DFT results

We ran PET-OMat-S (machine-learned potential) on rhombohedral Pb₂CoTeO₆ (R3̄, No. 148) (+3.6% [0001] uniaxial strain, lateral dimensions fixed) and found that its energy relative to the unstrained cell is 10.09 meV/atom and its uniaxial stress, positive in tension is 6.364 GPa.